Computed values

According to r2SCAN, Zr2Co2Zn(013) surface in Immm has a WF of 3.82 eV.
At the HSE06 level, Ca2(O2)F2 in C2/m shows a theoretical minimum direct energy gap of 6.32 eV.
At the r2SCAN level, Ca2ZnGe3(011) surface in Fddd shows a WF of 3.95 eV.
According to r²SCAN+U, NiGeO2 in P21 has a rigidity modulus of 26 GPa and a Young's modulus E of 68 GPa.